DFT results

1. Pd(100) slab with a single Si-for-Pd substitution at 1.9 Å depth: BEEF-vdW on rescaled rev-vdW-DF2 geometries (remark: the same calculation in rev-vdW-DF2 missed its lab check on pure metals) energy to replace one palladium atom with silicon using the elemental solids as reservoirs -1.85 eV, segregation energy relative to the equivalent site 3.9 Å below the surface (negative if this site is favored) -0.05 eV
2. bare W(110), surface W atom (bonded to 10 W, and to C and Ru of the adsorbate; 0.1 Å above the adsorbate-free surface's top heavy atom) beside intact adsorbed Ru(EtCp)2, coverage 0.88 per nm²: r2SCAN on r2SCAN+rVV10 geometries (remark: partly dissociated, with a bond stretched by over 18%) Bader charge on W in the ground state 0.25 e, Bader charge of W with the core hole (hole charge included) -0.34 e
3. HfO2 + 6.25 at.% La + 3.12 at.% Mo (cation basis), orthorhombic Pbca, antipolar, stress-free, one quasi-random Hf29La2MoO64 cell: r2SCAN+rVV10 mean Bader net atomic charge on lanthanum 2.15 e, mean Bader net atomic charge on hafnium 2.73 e, mean Bader net atomic charge on molybdenum 2.85 e, mean Bader net atomic charge on oxygen -1.35 e
4. free pair of neutral aluminum and iron atoms, lowest electronic state found, the interaction energy over the bare nuclei's repulsion: scalar-relativistic r2SCAN (remark: not checked against measurements) interatomic screening function at 1.6 Å separation 0.000944, interatomic screening function at 1.8 Å separation 5.87e-05, interatomic screening function at 2 Å separation -0.000486, interatomic screening function at 2.2 Å separation -0.000826
5. amorphous InGaZnO_x (In/Ga/Zn molar ratio 4/2/3), In atom (bonded to 4 O and 2 H; to 5 O without the defect; 1.86 Å from the defect) at an O vacancy holding two H (charge 0; as two H on metals; the missing O was bonded to 3 In; nearest metals In at 2.0 Å, In at 2.2 Å, In at 2.3 Å, Ga at 3.0 Å and Zn at 3.1 Å): LAK on r2SCAN geometries (remark: such values missed their lab check, which had only other elements; a learned potential made the glass; the sign means little, as η is near 1) ¹¹⁵In nuclear quadrupole coupling constant (C_Q) 126 MHz
6. Cu atom dissolved interstitially in amorphous Zr2Al2O7, charge +2, mean over cells' lowest sites: r²SCAN (remark: a learned potential made the glass) Bader charge on the Cu atom 1.15 e, total magnetic moment 1 Bohr magnetons
7. SiF3I* dissociation to SiF3* and I* on NiSi(010) with mixed Ni/Si termination (indexed with b < a < c): harmonic transition-state theory on r2SCAN+rVV10//rev-vdW-DF2 (remark: the same calculation in rev-vdW-DF2 missed its lab check on barriers) 200 °C forward rate constant, log10(k/s⁻¹) 9.3, 300 °C forward rate constant, log10(k/s⁻¹) 9.8, 400 °C forward rate constant, log10(k/s⁻¹) 10.2, log₁₀(k_−1/s⁻¹), reverse step, per site with θ = 1 for each reacting adsorbate, T = 300 °C -3.1, log10 γ at 300 °C, γ = reaction probability per gas-surface collision -2.6
8. [FeF5(H2O)]²⁻ dissolved in water, octahedral, sextet: ωB97M-V/SMD//B3LYP-D4 with 12 explicit outer waters total IAO charge on the outer water molecules -0.41 e
9. the reaction SiClF* → SiCl* + F* on Si/Ti-terminated Ti5Si3(0001): rev-vdW-DF2 (remark: not checked against measurements; the program warned about an electronic state) reaction energy for separately adsorbed reactants and products -0.66 eV
10. Y,Nb-codoped polar orthorhombic Hf0.5Zr0.5O2 (Pca2₁) with 12.5% Y and 12.5% Nb on the cation sites, stress-free, one quasi-random Hf12Zr12Y4Nb4O64 cell, uniform polarization reversal with oxygen crossing the cation planes, through Pbcm: r2SCAN+rVV10 mean anion displacement between the two polarization states, relative to the cations 0.702 Å, average dynamical charge per anion along the switching path -2.02 e
11. the gas-phase ion-pair formation e⁻ + CHFClI → CFClI⁺ + H⁻ + e⁻: r2SCAN-D4//ωB97X-D3(BJ) (remark: not checked against measurements) minimum energy thermochemically required for the reaction at 0 K 11.05 eV
12. the aqueous oxidation of the Si-Si bond of Si(OH)3-SiH3 (a cluster model of silicon) by HO2⁻, 3 further explicit waters, etchant at 1 mol/L, multistep oxidation: ωB97M-V/C-PCM//B3LYP-D4 (remark: this method missed its lab check; the change with temperature is unreliable) log₁₀(k_TST/s⁻¹) per bond (80 °C, [etchant] = 1 M) 8.8
13. C (space group Fd-3m, cubic), under a constant hydrostatic pressure of 8 GPa, in shear on (111) along [11-2], other stresses relaxed, stress and strain counted from the hydrostatic state: r²SCAN relative volume change at 34.1% shear strain 2.3 %
14. clean Co(0001), C atom (in C5H5Mg; bonded to H, 2 C and Mg; one of 5 alike) of reacted MgCp2 (split into C5H5Mg (on Co) and C5H5 (on Co)), coverage 1.19 per nm²: r2SCAN ΔSCF on r2SCAN+rVV10 geometries (remark: not checked against measurements; other products may be lower; the hole is probably overscreened in this small cell; a charge-transfer final state, so the main line may lie higher) core-level C 1s binding-energy shift (relative to C bonded to H, 2 C and Mg in gaseous MgCp2, after adding the adsorbate-free surface's work function) -0.39 eV, final-state (screening) part of the C 1s shift (relative to C bonded to H, 2 C and Mg in gaseous MgCp2, after adding the adsorbate-free surface's work function) -1.51 eV
15. oxygen monovacancy in the near-interface region of HfO2/SiO2 on (001) Si0.75Ge0.25 under Si-matched in-plane strain, 0.3 Å into the Si0.75Ge0.25 from interface 1, the upper (001) face of Si0.75Ge0.25 against SiO2, total charge 0, reaction: Si-Si + H2O → Si-OH + H-Si: r2SCAN + transition-state theory with a kT/h prefactor (remark: one path at one site in one model; not checked against measurements) log10 of the zero-point-energy-corrected forward reaction frequency in Hz (s⁻¹) at 125 °C -25.4, log10 of the zero-point-energy-corrected forward reaction frequency in Hz (s⁻¹) at 400 °C -9.5, log10 k_−1 (k_−1 in s⁻¹, reverse step, ZPE-corrected) at 125 °C -7.4, log10 k_−1 (k_−1 in s⁻¹, reverse step, ZPE-corrected) at 400 °C 1.1
16. monoclinic HfO2 (space group P21/c), interstitial B, net spin 0 μB at charge +3 and 1 μB at charge +2, in a metastable form at charge +2: r²SCAN (remark: one charge is never the lowest (negative U); the host also self-traps holes; such energies were too low in their lab check) photon energy of vertical emission on hole capture at charge +2, if radiative 3.16 eV
17. amorphous In-Zn mixed oxide with a molar In-to-Zn ratio of 5:1, O atom (bonded to 3 In and 1 Zn at 2.04 to 2.18 Å), defect-free, quenched sample 1: r²SCAN (remark: such values missed their lab check; a learned potential made the glass; the sign means little, as η is near 1) C_Q(¹⁷O) 0.93 MHz, quadrupolar asymmetry parameter ηQ 0.95
18. polar orthorhombic (Pca2_1) HfO2, La on 12.5% of cation sites, Ce on 6.25% of cation sites, compensating O vacancies on 3.12% of O sites, stress-free, one quasi-random Hf26La4Ce2O62 cell, lowest unconstrained path found for polarization reversal in 32 formula units: r2SCAN+rVV10 (remark: not checked against measurements; the polar phase is strongly distorted) ferroelectric switching barrier 20.8 meV per formula unit
19. C11b WSi2(110) / about 10 Å of melt-quenched TiN / C11b WSi2(110) junction, the lowest in energy of 3 small samples, listed from the bottom up, close-packed rows parallel: r2SCAN + Landauer transport (remark: this method missed its lab check on sharp joins of pure metals; a learned potential made the glass; sensitive to the cell, as the crystal has few channels) resistance-area product 14.3 fΩ m², mean probability of electron backscattering at the interface 65.4 %, Landauer conductance per unit cross-sectional area 0.04567 ×10¹⁵ S/m²
20. α-quartz O2Si (space group P3221, trigonal), Se_O defect, net spin 1 μB at charge -1 and 0 μB at charge -2, in a metastable form at charge -1: HSE06 (remark: one charge is never the lowest (negative U); such values missed their lab check) luminescence band width at 0 K for capture of an electron by the defect with charge -1 0.56 eV, spectral width of the emission at T = 0 K (h⁺ capture, initial q = -2) 0.54 eV
21. free pair of neutral vanadium and nickel atoms, lowest electronic state found, head-on collision, by centre-of-mass energy: scalar-relativistic ωB97M-V (remark: not checked against measurements) classical turning point at 1 eV 1.643 Å, classical turning point at 3 eV 1.518 Å, classical turning point at 10 eV 1.325 Å, classical turning point at 30 eV 1.132 Å, classical turning point at 100 eV 0.909 Å, classical turning point at 300 eV 0.703 Å
22. cubic AsB, F_i defect: r2SCAN with HSE06 band edges (remark: a lower state may be missing) most positive thermodynamically stable charge state 1 e, lower limit of the stable charge states -1 e
23. AlN (space group P63mc), cleavage through a sheet of Ga on Al sites in the (10-10) plane, wurtzite structure, 1.62 Ga per nm² or 1 per 4 primitive cells of the plane, neutral cell, cut between atomic planes 1.79 Å apart, with Al and N outermost on both sides: r2SCAN+rVV10 on r2SCAN geometries (remark: not checked against measurements; may depend on the slab's thickness) change in relaxed cleavage energy per gallium atom (energy of segregation from the crystal to the cleaved surface, negative means embrittlement) -0.31 eV, relative shift of the relaxed separation work from the pure-crystal value -1.5 %, relaxed cleavage energy (sum over both faces) 5.16 J/m2
24. amorphous InGaZnO4, Ga atom (bonded to 4 O; 3.55 Å from the defect) at an O vacancy holding one H (charge +1; as H on metal; the missing O was bonded to 2 In and 2 Zn; nearest metals In at 2.0 Å, Zn at 2.2 Å, Zn at 2.2 Å, In at 2.6 Å and Zn at 3.2 Å): HSE06 on r2SCAN geometries (remark: such values missed their lab check; a learned potential made the glass) quadrupole interaction constant C_Q of the ⁷¹Ga nucleus 8.4 MHz